First-principles data

Task: estimate the HSE result for Al15Ge16VO48 (P312).
Answer: calculated Eg 3.63 eV

Task: estimate the r²SCAN result for the TaBe12 (310) surface (I4/mmm).
Answer: surface energy σ 2.60 J m-2

Q: What does r²SCAN give for the L21 Pd2ZrIn (110) surface?
A: The work function Φ is 4.04 eV.

Task: estimate the r2SCAN+U result for the lithium nickel vanadate (001) surface (Imma).
Answer: ΔE_H* (anion site) -0.02 eV

Q: What does r2SCAN+rVV10 give for In2AlN3 (Imm2)?
A: The mass per unit volume is 6.10 g cm⁻³, the formation energy with respect to competing phases is 49 meV per atom and the E_coh is 4.51 eV atom⁻¹.

Task: estimate the RPBE result for the (101) surface of HoNiGe (Pnma).
Answer: ΔE_OH* (RPBE) -1.58 eV, Ead of Cl using RPBE -2.30 eV and E_ads(Cl) − E_ads(OH) (RPBE) -0.719 eV

Q: What does r2SCAN+rVV10 give for the (210) surface of BaTaO3 (Pm-3m)?
A: The surface energy σ is 1.58 J m-2.

Task: estimate the the study of a defect (r2SCAN, against HSE06's band edges) result for a Lu substitutional on Ti in barium pentatitanate (P21/c).
Answer: defect formation energy at mid-gap under the most favorable growth conditions 1.35 eV

Q: What does r²SCAN give for AgCu2TaSe4 (P-42m)?
A: The K0 is 31 GPa.

Q: What does r2SCAN+rVV10 give for Ag2HgSiSe3S (Cm)?
A: The average volume per atom is 24.2 A^3/atom.

Q: What does LDA give for the Nb3N (011) surface (Pnma)?
A: The surface energy σ is 3.02 J m-2.

Task: estimate the r²SCAN result for PuIr3B2 (P6/mmm).
Answer: maximum on-site magnetic moment 4.93 μ_B, μ_0M_s 0.00 T, Fermi-level spin polarization magnitude 0.00 % and FM stabilisation energy against the most favourable competing order -9 meV per magnetic atom

Q: What does r²SCAN give for LaAg2Si2 (I4/mmm)?
A: The surface energy γ of the lowest-energy face in its most stable termination is 1.14 J m-2 and the WF of the most easily formed facet in its most stable termination is 4.02 eV.

Task: estimate the HSE result for AgAl3As2Se2 (C2).
Answer: formation energy from the elements -0.62 eV atom⁻¹

Q: What does r2SCAN, over all directions give for Pb3TeSe2 (P-3m1)?
A: The me* is 0.17 m0.

Q: What does HSE give for Li2Cd3O4 (R-3m)?
A: The calculated Eg is 1.94 eV.

Q: What does r²SCAN give for the (110) surface of Na2MoO4 (Fd-3m)?
A: The surface energy σ is 0.64 J m-2.

Q: What does an optimally tuned hybrid with spin-orbit coupling give for BaGe2P2 (P42mc)?
A: The calculated Eg is 1.18 eV.

Task: estimate the GGA-PBEsol result for NdGa (Cmcm).
Answer: modulus of rigidity 18 GPa and Young's modulus E 50 GPa

Q: What does RPBE give for the ScPd5Se (001) surface (P4/mmm)?
A: The Ead of O using RPBE is 2.279 eV, the ΔE_OOH* (RPBE) is 4.40 eV and the E_ads(O) − E_ads(OOH) (RPBE) is -2.12 eV.

Task: estimate the r²SCAN result for the Nb4Ru (10-10) surface (R-3m).
Answer: work function Φ 3.80 eV

Q: What does the RPA on formation and cohesion (on r2SCAN's orbitals) give for Ti5TaC3 (C2/m)?
A: The cohesive energy E_coh from ACFDT-RPA is 6.49 eV atom⁻¹.

Q: What does r²SCAN give for ScTi2PtN (I4/mcm)?
A: The modulus of rigidity is 100 GPa and the Young's modulus E is 255 GPa.

Task: estimate the r2SCAN+rVV10 result for Li2MgZrO4 (Imm2).
Answer: mass per unit volume 4.09 g cm⁻³, formation energy with respect to competing phases 15 meV per atom and E_coh 5.79 eV atom⁻¹

Q: What does r²SCAN give for F at an interstitial site in Zr2Ta2C3 (C2/m)?
A: The binding energy Eb of one inserted F atom is 2.58 eV, the ΔV on adding one F atom is 6.7 Å3 and the change in total magnetization of the cell upon insertion of one F atom is 0.00 μ_B.

Task: estimate the the study of a defect (r2SCAN, against HSE06's band edges) result for W on V's site in LaV3O9 (P21/m).
Answer: defect formation energy at mid-gap under the most favorable growth conditions 0.18 eV

Q: What does DD-RSH-CAM with r2SCAN's spin-orbit coupling give for La12Ga20O47Se (P1)?
A: The calculated Eg is 4.54 eV.

Task: estimate the r²SCAN result for the Fe5Sn (01-11) surface (P-3m1).
Answer: surface energy σ 1.83 J m-2

Task: estimate the r2SCAN+U ΔSCF, scaled to measurement result for Gd3Si2O8Br (Ima2).
Answer: estimated lowest 4f→5d absorption energy of Ce³⁺ 3.64 eV

Q: What does r2SCAN, averaged at 300 K, over all directions give for Cu2MgSiSeS3 (Cm)?
A: The mean hole effective mass mh* is 1.23 m0.

Q: What does the study of adsorption in the RPA (on RPBE's orbitals and structures) give for the MnGaSi (001) surface (I4/mmm)?
A: The energy of on-top CO relative to the most favourable alternative site in the random-phase approximation is 0.06 eV.

Task: estimate the RPBE result for the CaPtIn5 (112) surface (P4/mmm).
Answer: Ead of H using RPBE -0.01 eV